Calculated properties

Q: What does HSE06 give for the Ag$_{i}$ defect in rhombohedral AlLaO$_{3}$ (chemical potentials referenced to the elemental phases) (remark: a lower state may be missing; the guest may have taken a host atom's site; not converged with the cell's size; not checked against measurements)?
A: The formation energy with Fermi level at valence band top (charge -1) is 15.29 eV.

Q: What does r2SCAN with HSE06 band edges give for Pd on Al's site in InAl7N8 (space group Cm) (an ordered alloy, on the 2a site with 4 N neighbours at a mean 1.91 Å, with chemical potentials relative to the elements of -1.53 eV for Pd and -3.06 eV for Al) (remark: not checked against measurements)?
A: The formation energy with Fermi level at valence band top (charge +2) is 4.08 eV, the formation energy with Fermi level at valence band top (charge +1) is 4.33 eV, the formation energy with Fermi level at valence band top (charge 0) is 5.52 eV, the formation energy with Fermi level at valence band top (charge -1) is 7.92 eV, the formation energy with Fermi level at valence band top (charge -2) is 11.30 eV and the formation energy with Fermi level in mid gap is 5.52 eV.

Task: estimate the r2SCAN with HSE06 band edges result for the Mo$_{i}$ defect in ZnMgO$_{2}$ (space group Pmc2$_{1}$) (atomically ordered alloy, growth limit most favourable to defect formation, molybdenum chemical potential of -0.15 eV measured from the element) (remark: a lower state may be missing; the host itself is unstable; the chemical potentials are unsure; an unsure finite-size correction; not checked against measurements).
Answer: formation energy with Fermi level at valence band top (charge +3) -1.97 eV, formation energy with Fermi level at valence band top (charge +2) -0.06 eV and formation energy with Fermi level in mid gap 3.81 eV

Task: estimate the r2SCAN with HSE06 band edges result for the Ta$_{Zn}$ defect in Zn$_{4}$SeS$_{3}$ (space group P$\bar{4}$3m) (ordered phase of the alloy, optimal growth conditions for incorporation, chemical potentials of -0.25 eV (Ta) and -0.12 eV (Zn) relative to their elemental references) (remark: an unsure finite-size correction; not checked against measurements).
Answer: formation energy with Fermi level at valence band top (charge +3) -1.14 eV

Q: What does r2SCAN with HSE06 band edges give for the B$_{O}$ defect in B-Ta$_{2}$O$_{5}$ (2-coordinate 8f site with Ta neighbors at d$_{mean}$ = 1.92 Å, in the growth limit that most favors the defect, μ_B = -0.82 eV and μ_O = -3.95 eV taking the pure elements as zero) (remark: not checked against measurements)?
A: The formation energy with Fermi level at valence band top (charge -2) is 12.71 eV and the formation energy with Fermi level at valence band top (charge -3) is 17.37 eV.

Q: What does HSE06 give for Pb on Ga's site in GaAlSb2 (space group P-4m2) (an ordered alloy, with the pure elements as reservoirs) (remark: not converged with the cell's size; not checked against measurements)?
A: The formation energy with Fermi level at valence band top (charge 0) is 1.63 eV.

Q: What does r2SCAN with HSE06 band edges give for the C$_{F}$ defect in CaF$_{2}$ (space group Fm$\bar{3}$m) (under the most favourable growth conditions for the dopant, Δμ_C = 0 eV and Δμ_F = -6.02 eV relative to the elemental phases) (remark: not checked against measurements)?
A: The formation energy with Fermi level at valence band top (charge +2) is -3.33 eV, the formation energy with Fermi level at valence band top (charge +1) is 0.45 eV, the formation energy with Fermi level at valence band top (charge -1) is 11.99 eV and the formation energy with Fermi level at valence band top (charge -2) is 20.24 eV.

Task: estimate the HSE06 result for Ag on Li's site in ferroelectric LiTaO3 (space group R3c) (with the pure elements as reservoirs) (remark: not checked against measurements).
Answer: formation energy with Fermi level at valence band top (charge 0) 4.26 eV

Task: estimate the r2SCAN with HSE06 band edges result for the Si$_{P}$ defect in AlInP$_{2}$ (space group P$\bar{4}$m2) (under the most favourable growth conditions for the dopant, Δμ_Si = 0 eV and Δμ_P = -0.76 eV relative to the elemental phases) (remark: not checked against measurements).
Answer: formation energy with Fermi level at valence band top (charge 0) 1.64 eV, formation energy with Fermi level at valence band top (charge -1) 2.35 eV and formation energy with Fermi level in mid gap 1.21 eV

Q: What does r2SCAN with HSE06 band edges give for the Gd$_{Al}$ defect in zinc-blende AlP (under the most favourable growth conditions for the dopant, Δμ_Gd = -3.63 eV and Δμ_Al = -1.43 eV relative to the elemental phases) (remark: the guest's 4f shell is frozen; not checked against measurements)?
A: The formation energy with Fermi level at valence band top (charge 0) is 2.40 eV and the formation energy with Fermi level in mid gap is 2.40 eV.

Task: estimate the r2SCAN+rVV10 with HSE06 band edges result for the O$_{Sb}$ defect in Al$_{2}$SbAs (space group P$\bar{4}$m2) (ordered phase of the alloy, optimal growth conditions for incorporation, chemical potentials of -5.61 eV (O) and -0.48 eV (Sb) relative to their elemental references) (remark: not checked against measurements).
Answer: formation energy with Fermi level at valence band top (charge +1) 2.38 eV, formation energy with Fermi level at valence band top (charge 0) 3.04 eV, formation energy with Fermi level at valence band top (charge -1) 3.41 eV and formation energy with Fermi level in mid gap 2.75 eV

Q: What does r2SCAN with HSE06 band edges give for the Mn$_{In}$ defect in Al$_{3}$InP$_{4}$ (space group P$\bar{4}$3m) (ordered phase of the alloy, optimal growth conditions for incorporation, chemical potentials of -0.71 eV (Mn) and -0.25 eV (In) relative to their elemental references) (remark: not checked against measurements)?
A: The formation energy with Fermi level at valence band top (charge +2) is 0.93 eV, the formation energy with Fermi level at valence band top (charge +1) is 0.82 eV, the formation energy with Fermi level at valence band top (charge 0) is 1.23 eV, the formation energy with Fermi level at valence band top (charge -1) is 1.99 eV and the formation energy with Fermi level in mid gap is 0.79 eV.

Q: What does r2SCAN+rVV10 with HSE06 band edges give for the Cu$_{i}$ defect in CdMg$_{3}$Te$_{4}$ (space group P$\bar{4}$3m) (atomically ordered alloy, growth limit most favourable to defect formation, copper chemical potential of 0 eV measured from the element) (remark: a lower state may be missing; not checked against measurements)?
A: The formation energy with Fermi level at valence band top (charge +1) is -0.34 eV, the formation energy with Fermi level at valence band top (charge 0) is 2.27 eV, the formation energy with Fermi level at valence band top (charge -1) is 4.47 eV and the formation energy with Fermi level in mid gap is 1.04 eV.

Task: estimate the r2SCAN with HSE06 band edges result for the B$_{i}$ defect in inverse spinel SnZn$_{2}$O$_{4}$ (space group P4$_{1}$22) (at the chemical-potential limit giving the lowest formation energy, Δμ(B) = -2.44 eV (elemental reference)) (remark: a lower state may be missing; not checked against measurements).
Answer: formation energy with Fermi level at valence band top (charge +3) -5.06 eV and formation energy with Fermi level in mid gap -0.15 eV

Q: What does r2SCAN with HSE06 band edges give for the C$_{O}$ defect in tetragonal TiBaO$_{3}$ (space group P4mm) (2c Wyckoff site, 2-fold coordinated by titanium at 1.99 Å on average, optimal growth conditions for incorporation, carbon and oxygen chemical potentials of 0 and -4.55 eV relative to the pure elements) (remark: the perfect host is probably unstable at 0 K; not checked against measurements)?
A: The formation energy with Fermi level at valence band top (charge +5) is -8.04 eV, the formation energy with Fermi level at valence band top (charge +2) is -1.53 eV and the formation energy with Fermi level at valence band top (charge +1) is 0.81 eV.

Task: estimate the r2SCAN+rVV10 with HSE06 band edges result for the Br$_{S}$ defect in Ge$_{4}$Se$_{3}$S (space group P$\bar{1}$) (ordered phase of the alloy, optimal growth conditions for incorporation, chemical potentials of -1.08 eV (Br) and -0.6 eV (S) relative to their elemental references) (remark: not checked against measurements).
Answer: formation energy with Fermi level at valence band top (charge +1) 0.29 eV and formation energy with Fermi level in mid gap 1.02 eV